Within r2SCAN+rVV10, the (0 0 1) surface of AlInZnS₄ (P2₁/m) is found to have an ionisation energy of 7.09 eV.